Computed values

| Compound | Symmetry | Theory | Result |
|---|---|---|---|
| Ba2Au7Sb | P-4m2, #115 | r²SCAN | CIELAB lightness L* 78; CIELAB a* 1; yellowness (b*) 5; C* 5 |
| mikasaite (Fe2(SO4)3) | - | r²SCAN+U | Fe 3d orbital occupancy per atom 5.6; normalized first moment of the occupied Fe 3d projected density of states about the VBM -5.88 eV; S 3p orbital occupancy per atom 1.2; normalized first moment of the occupied S 3p projected density of states about the VBM -6.22 eV; O 2p orbital occupancy per atom 4.9; normalized first moment of the occupied O 2p projected density of states about the VBM -2.98 eV |
| HgPdS2 | C2/c | r²SCAN+rVV10 | nearest-neighbour bond length d(Pd–S) 2.34 Å; nearest-neighbour bond length d(Hg–S) 2.37 Å |
| Ni3CuSi6 | R-3m, #166 | r²SCAN | Ni 3d orbital occupancy per atom 8.9; barycentre of the filled part of the Ni 3d band referenced to the Fermi energy -3.62 eV; Cu 3d orbital occupancy per atom 9.7; barycentre of the filled part of the Cu 3d band referenced to the Fermi energy -3.61 eV; Si 3p orbital occupancy per atom 2.9; barycentre of the filled part of the Si 3p band referenced to the Fermi energy -4.80 eV |